loss of one H atom from adsorbed SiH<sub>2</sub>Br to the surface, forming SiHBr* and H*, on Si-terminated Mo<sub>5</sub>Si<sub>3</sub>(110) by r2SCAN+rVV10//rev-vdW-DF2 (remark: the same calculation in rev-vdW-DF2 missed its lab check) → forward activation barrier from the adsorbed reactant 0.80 eV
the reaction Rh(CH2CHCH2)(CO)2* → Rh(CO)2* + CH2CHCH2* on Si-terminated MnP-type RhSi(011) (axes b < a < c) precovered with 7.6 CH3 per nm², 1.58 nm² cell by rev-vdW-DF2 (remark: this method missed its lab check on clean surfaces' barriers; the layer rearranges into a higher form than its reference, and a lower one may exist; the saddle has no imaginary mode on a rigid slab; the search may have missed a lower arrangement of the layer) → forward activation barrier from the adsorbed reactant 0.34 eV
HCOOH* → HCOO* + H* on Mo(110) precovered with 2.7 CH<sub>2</sub>CHCH<sub>2</sub>/nm², in-plane cell area 1.12 nm² by RPBE//rev-vdW-DF2 (remark: further bonds break past the saddle) → forward activation barrier from the adsorbed reactant 0.41 eV, change in transition-state energy from the clean surface, with both energies relative to the gas 0.15 eV
dissociation of adsorbed Pt(CH<sub>2</sub>CHCH<sub>2</sub>)<sub>2</sub> into adsorbed Pt(CH<sub>2</sub>CHCH<sub>2</sub>)(CH<sub>2</sub>CCH<sub>2</sub>) and H on Pt(111) by RPBE//rev-vdW-DF2 → forward activation barrier from the adsorbed reactant 0.79 eV, transition-state level on the energy profile, with the gas-phase reactant as zero -0.41 eV
SiF<sub>3</sub>CH<sub>3</sub>* dissociation to SiF<sub>2</sub>CH<sub>3</sub>* and F* on Mo/Si-terminated t-MoSi<sub>2</sub>(110) by r2SCAN+rVV10//rev-vdW-DF2 (remark: the same calculation in rev-vdW-DF2 missed its lab check; DFT didn't follow the whole path) → forward activation barrier from the adsorbed reactant 0.70 eV, transition-state level on the energy profile, with the gas-phase reactant as zero 0.20 eV
the reaction AlH(acac)* → Al(acac)* + H* on Al/Ru-terminated RuAl(110), acac: acetylacetonate by optB88-vdW//rev-vdW-DF2 (remark: the same calculation in rev-vdW-DF2 missed its lab check; the top lies below the separated reactants or products) → forward activation barrier from the adsorbed reactant 0.13 eV
the reaction TaBr* → Ta* + Br* on Al-terminated Al3Ta(110) precovered with 9.3 C per nm², 1.4 nm² cell by rev-vdW-DF2 (remark: this method missed its lab check on clean surfaces' barriers; the surface itself rearranges; an adsorbed state may be short-lived; the layer has a lower arrangement that the search missed; the search may have missed a lower arrangement of the layer; may include a further rebuilding of the surface) → forward activation barrier from the adsorbed reactant 1.42 eV
SiCl<sub>2</sub>N(C(CH<sub>3</sub>)(NCH<sub>3</sub>))(CH<sub>3</sub>)* → Me-amd* + SiCl<sub>2</sub>* on the Co/Si-terminated CoSi<sub>2</sub>(110) surface, Me-amd: N,N'-dimethylacetamidinate by optB88-vdW//rev-vdW-DF2 (remark: the same calculation in rev-vdW-DF2 missed its lab check) → forward activation barrier from the adsorbed reactant 0.17 eV
dissociation of adsorbed CHC(C)OH into adsorbed CHC(C)O and H on Ir(100) by rev-vdW-DF2 (remark: this method missed its lab check) → forward activation barrier from the adsorbed reactant 1.30 eV
process Hf(NH<sub>3</sub>)Cl<sub>3</sub>(a) → Hf(HCl)(NH<sub>2</sub>)Cl<sub>2</sub>(a) at the Hf/N-terminated HfN(100) surface by optB88-vdW//rev-vdW-DF2 (remark: the same calculation in rev-vdW-DF2 missed its lab check) → forward activation barrier from the adsorbed reactant 1.68 eV
reaction Ni(tmeda)(C2H5)Cl* → Ni(tmeda)(C2H4)Cl* + H* on Al-terminated Ni2Al3(10-11), tmeda: tetramethylethylenediamine by rev-vdW-DF2 (remark: this method missed its lab check; a bond is so stretched that an adsorbate may be little more than its pieces; a pose with a barely broken bond is lower; further bonds break past the saddle) → forward activation barrier from the adsorbed reactant 1.46 eV
the reaction Al(N(CH3)2)2I* → Al(N(CH3)2)I* + N(CH3)2* on Al-terminated D023-ZrAl3(110) by r2SCAN+rVV10//rev-vdW-DF2 (remark: the same calculation in rev-vdW-DF2 missed its lab check) → forward activation barrier from the adsorbed reactant 0.71 eV, transition-state level on the energy profile, with the gas-phase reactant as zero -2.55 eV
dissociation of adsorbed N<sub>2</sub>O into adsorbed NO and N on Rh(111) with 1.9 preadsorbed Cp ligands per nm², in-plane cell area 1.57 nm² by optB88-vdW//rev-vdW-DF2 (remark: the same calculation in rev-vdW-DF2 missed its lab check on clean surfaces' barriers) → forward activation barrier from the adsorbed reactant 0.40 eV, activation barrier for the back reaction starting from separately adsorbed products 2.11 eV, transition-state level on the energy profile, with the gas-phase reactant as zero -0.45 eV
the reaction NiI2* → NiI* + I* on Al-terminated NiAl(100) by rev-vdW-DF2 (remark: this method missed its lab check) → forward activation barrier from the adsorbed reactant 0.03 eV
reaction Ru(acac)2(CO)2* → Ru(CH3C(O)CHC(CH2)O)(acac)(CO)2* + H* on Ru(10-15) precovered with 8.9 H per nm², 1.69 nm² cell, acac: acetylacetonate by rev-vdW-DF2 (remark: this method missed its lab check on clean surfaces' barriers) → forward activation barrier from the adsorbed reactant 0.61 eV
reaction Ni(tmeda)Cl* → NiCl* + tmeda* on Ni/Si-terminated NiSi(010) (axes b < a < c), tmeda: tetramethylethylenediamine by optB88-vdW//rev-vdW-DF2 (remark: the same calculation in rev-vdW-DF2 missed its lab check; the saddle has no imaginary mode on a rigid slab; the surface itself rearranges) → forward activation barrier from the adsorbed reactant 0.54 eV
reaction Al(CH3)2Cl* → Al(CH3)2* + Cl* on Al-terminated θ-CuAl2(001) precovered with 2.2 hfac per nm², 1.83 nm² cell, hfac: hexafluoroacetylacetonate by RPBE//rev-vdW-DF2 (remark: the layer rearranges into a lower form than its reference; the layer has a lower arrangement that the search missed; the surface itself rearranges; counts from the reactant's rearranged layer; the top may be too high, as its layer is in a higher form than the reactant's; the search may have missed a lower arrangement of the layer; the reactant is unbound in this method, so this means little) → forward activation barrier from the adsorbed reactant 0.81 eV
reaction TiCp2* → Ti(Cp)* + (Cp)* on Si/Ti-terminated C54-TiSi2(131) (axes a < b < c) by RPBE//rev-vdW-DF2 (remark: an adsorbate's ring lies on the surface, and has nearly left its metal) → forward activation barrier from the adsorbed reactant 0.60 eV
SiH<sub>2</sub>* → SiH* + H* on Si/Ti-terminated Ti<sub>5</sub>Si<sub>3</sub>(0001) by optB88-vdW//rev-vdW-DF2 (remark: the same calculation in rev-vdW-DF2 missed its lab check; the program warned about an electronic state; the barrier may be too low, as DFT didn't follow the whole path) → forward activation barrier from the adsorbed reactant 0.41 eV
SiH<sub>3</sub>Cl* dissociation to SiH<sub>2</sub>Cl* + H* on the (111) face of Si-terminated NiSi<sub>2</sub> carrying 1.7 PF<sub>3</sub> per nm², in-plane cell area 1.15 nm² by r2SCAN+rVV10//rev-vdW-DF2 (remark: the same calculation in rev-vdW-DF2 missed its lab check on clean surfaces' barriers) → forward activation barrier from the adsorbed reactant 0.59 eV, transition-state level on the energy profile, with the gas-phase reactant as zero 0.29 eV, change in transition-state energy from the clean surface, with both energies relative to the gas 0.03 eV
reaction Co(Me-amd)2* → Co(Me-amd)* + Me-amd* on Co/Si-terminated CoSi(100) precovered with 14.1 Si per nm², 1.56 nm² cell, Me-amd: N,N'-dimethylacetamidinate by r2SCAN+rVV10//rev-vdW-DF2 (remark: the same calculation in rev-vdW-DF2 missed its lab check on clean surfaces' barriers; the surface itself rearranges; the barrier may be far too high, as the path may not begin at the reactant's lowest pose; the energy of spin polarization is rev-vdW-DF2's; the saddle is mainly another motion than the bond's breaking; the slab's lower magnetic state isn't used; may be bound too weakly, as this method favours another spin; DFT didn't follow the whole path) → forward activation barrier from the adsorbed reactant 1.23 eV
SiH<sub>3</sub>N(CH<sub>3</sub>)<sub>2</sub>(ads) → SiH<sub>2</sub>N(CH<sub>3</sub>)<sub>2</sub>(ads) + H(ads) over Si-precovered (14.4 per nm²) Ru/Si-terminated RuSi(110) of the CsCl type, in-plane cell area 0.97 nm² by RPBE//rev-vdW-DF2 (remark: the surface itself rearranges; the reactant is unbound in this method, so this means little) → forward activation barrier from the adsorbed reactant 0.73 eV
reaction Ni(CH2CHCH2)(Cp)* → Ni(CH2CCH2)(Cp)* + H* on Ni-terminated δ-Ni2Si(100) (axes b < a < c) precovered with 3.8 Cl per nm², in-plane cell area 1.05 nm² by RPBE//rev-vdW-DF2 (remark: the layer rearranges into a higher form than its reference, and a lower one may exist; the reactant is unbound in this method, so this means little) → forward activation barrier from the adsorbed reactant 1.31 eV
Co(CO)<sub>3</sub>(NO)* → Co(CO)<sub>3</sub>* + NO* step on a mixed Al/Co-terminated CoAl(110) slab carrying 4.4 co-adsorbed CO per nm², in-plane cell area 0.91 nm² by optB88-vdW//rev-vdW-DF2 (remark: the same calculation in rev-vdW-DF2 missed its lab check on clean surfaces' barriers; the saddle has no imaginary mode on a rigid slab) → forward activation barrier from the adsorbed reactant 0.30 eV, transition-state level on the energy profile, with the gas-phase reactant as zero -2.33 eV
the reaction SiH2I2* → SiHI2* + H* on Si-terminated PtSi(011) (axes b < a < c) precovered with 17.7 Pt per nm², 1.58 nm² cell by optB88-vdW//rev-vdW-DF2 (remark: the same calculation in rev-vdW-DF2 missed its lab check on clean surfaces' barriers; an adsorbed state may be short-lived; it may split as it lands; the saddle is mainly another motion than the bond's breaking) → forward activation barrier from the adsorbed reactant 0.03 eV
the reaction cyclo[C(CH3)(Si)CHCHCHCH]* → (MeCp)* + Si* on Si-terminated ZrSi2(021) (axes c < a < b) by rev-vdW-DF2 (remark: this method missed its lab check) → forward activation barrier from the adsorbed reactant 0.23 eV
the reaction WCl5* → WCl4* + Cl* on Si-terminated tetragonal WSi2(112) precovered with 18.5 W per nm², 1.24 nm² cell by optB88-vdW//rev-vdW-DF2 (remark: the same calculation in rev-vdW-DF2 missed its lab check on clean surfaces' barriers; an adsorbed state may be short-lived; it may split as it lands; the layer is metastable; the saddle is mainly another motion than the bond's breaking; further bonds break past the saddle) → forward activation barrier from the adsorbed reactant 0.09 eV
the reaction CH2CNH* → CH2CN* + H* on Al/Cu-terminated η2-CuAl(001) (axes b < c < a) by rev-vdW-DF2 (remark: this method missed its lab check) → forward activation barrier from the adsorbed reactant 1.52 eV, transition-state level on the energy profile, with the gas-phase reactant as zero -1.29 eV
the reaction SiH3Cl* → SiH3* + Cl* on Si-terminated Mo3Si(110) precovered with 8.9 Si per nm², 1.35 nm² cell by RPBE//rev-vdW-DF2 (remark: the reactant is unbound in this method, so this means little) → forward activation barrier from the adsorbed reactant 0.61 eV
the reaction Rh(CH2CHCH2)(CO)2* → Rh(CH2CHCH2)(CO)* + CO* on Al/Rh-terminated RhAl(110) precovered with 15.8 Rh per nm², 1.01 nm² cell by rev-vdW-DF2 (remark: this method missed its lab check on clean surfaces' barriers; it may split as it lands) → forward activation barrier from the adsorbed reactant 0.15 eV